Computed values

CsCl-type AuCd / WC / density of states within about 0.2 eV of the Fermi level: 0.248 states/eV per atom / mean Fermi velocity: 15.05 10⁵ m/s
Rh1 Sc1 (No. 221), using the YRh cell parameters / DFT (PBEsol) / density of states within about 0.2 eV of the Fermi level: 0.510 states/eV per atom / shear modulus (Hill average): 32.35 GPa / Young's modulus (Hill average): 82.97 GPa / elastic constant C11: 114.2 GPa / elastic constant C12: 38.27 GPa / elastic constant C44: 29.05 GPa
Cr1 N2 Ti1 (No. 187), at a pressure of 4 GPa / r2SCAN+rVV10 / density of states within about 0.2 eV of the Fermi level: 0.290 states/eV per atom / mean Fermi velocity: 2.170 10⁵ m/s / spin polarisation near the Fermi level: 35.75 %
Si1 Sn1 (No. 119), at a pressure of 1.5 GPa / DFT (PBEsol) / density of states within about 0.2 eV of the Fermi level: 0.391 states/eV per atom / mean Fermi velocity: 12.69 10⁵ m/s
D022 NbAl$_{3}$ (No. 139) / rSCAN / density of states within about 0.2 eV of the Fermi level: 0.111 states/eV per atom
CaGe2 (Cmmm) / DFT (PBEsol) / density of states within about 0.2 eV of the Fermi level: 0.402 states/eV per atom / energy relative to the R-3m structure: 90.91 meV/atom
C1 N1 Nb1 Ta1 (No. 123) / DFT (PBEsol) / density of states within about 0.2 eV of the Fermi level: 0.392 states/eV per atom / mean Fermi velocity: 8.527 10⁵ m/s
C54 TiSi2 (Fddd) / PW91 / density of states within about 0.2 eV of the Fermi level: 0.375 states/eV per atom
rocksalt NiH / DFT (PBE) (remark: doubtful) / density of states within about 0.2 eV of the Fermi level: 0.397 states/eV per atom
LaGa2 (P6/mmm), on the lattice of SrGa2 / DFT (PBE) / density of states within about 0.2 eV of the Fermi level: 0.577 states/eV per atom / mean Fermi velocity: 4.736 10⁵ m/s
Hf1 Mo2 Ti1 W2 (No. 44) / MS2 / density of states within about 0.2 eV of the Fermi level: 0.485 states/eV per atom
As1 Ca1 Mn2 P1 (No. 107) / DFT-LDA / density of states within about 0.2 eV of the Fermi level: 0.697 states/eV per atom / spin polarisation near the Fermi level: -32.74 % / largest spin moment on one atom: 1.419 μB
Ir1 Pt1 (No. 166), (10$\bar{1}$0) in-plane biaxial strain of +3% / DFT-LDA / density of states within about 0.2 eV of the Fermi level: 1.383 states/eV per atom / mean Fermi velocity: 4.622 10⁵ m/s / energy relative to the unstrained cell: 41.64 meV/atom / mean in-plane stress, positive in tension: 14.60 GPa
NbWS2Se2 (P-6m2), at 1.5 GPa / rVV10 / density of states within about 0.2 eV of the Fermi level: 0.495 states/eV per atom
Co1 Cu1 (No. 187), (10$\bar{1}$0) in-plane biaxial strain of -1.6% / DFT (PBE) / density of states within about 0.2 eV of the Fermi level: 1.003 states/eV per atom / mean Fermi velocity: 3.180 10⁵ m/s / spin polarisation near the Fermi level: -66.31 % / largest spin moment on one atom: 1.586 μB / energy relative to the unstrained cell: 5.622 meV/atom / mean in-plane stress, positive in tension: -4.732 GPa
Cd1 Hg1 Se1 Te1 (No. 160) / DFT (PBEsol) / density of states within about 0.2 eV of the Fermi level: 0.492 states/eV per atom / mean Fermi velocity: 5.377 10⁵ m/s
Co4 Ru5 V1 (No. 123) / DFT (r2SCAN) / density of states within about 0.2 eV of the Fermi level: 1.099 states/eV per atom / spin polarisation near the Fermi level: -4.53 % / largest spin moment on one atom: 2.030 μB
Nb3 W1 (No. 123) / DFT (PBEsol) / density of states within about 0.2 eV of the Fermi level: 1.085 states/eV per atom / mean Fermi velocity: 5.611 10⁵ m/s / shear modulus (Hill average): 39.91 GPa / Young's modulus (Hill average): 112.7 GPa / elastic constant C11: 266.7 GPa / elastic constant C12: 209.5 GPa
Pt (Fm-3m) / rSCAN / density of states within about 0.2 eV of the Fermi level: 1.785 states/eV per atom / mean Fermi velocity: 4.205 10⁵ m/s
Cu1 F4 Sb1 (No. 65), at a pressure of 12 GPa / DFT (PBE) (remark: doubtful) / density of states within about 0.2 eV of the Fermi level: 0.456 states/eV per atom
CaCoNiAs2 (I-4m2) / DFT (PBE) / density of states within about 0.2 eV of the Fermi level: 0.737 states/eV per atom / spin polarisation near the Fermi level: -35.37 % / largest spin moment on one atom: 0.719 μB
Cu1 Zr3 (No. 221), ε_[111] = -0.5%, uniaxial / revPBE / density of states within about 0.2 eV of the Fermi level: 1.296 states/eV per atom / mean Fermi velocity: 2.737 10⁵ m/s / energy relative to the unstrained cell: 0.138 meV/atom / uniaxial stress, positive in tension: -0.423 GPa
Hf1 Si4 Ta3 (No. 25) / DFT (PBEsol) / density of states within about 0.2 eV of the Fermi level: 0.420 states/eV per atom
C3 Ge1 Si3 Sn1 (No. 25), +3% strain along the [100] axis, no transverse cell relaxation / DFT (PBE) / density of states within about 0.2 eV of the Fermi level: 0.150 states/eV per atom / uniaxial stress, positive in tension: 8.130 GPa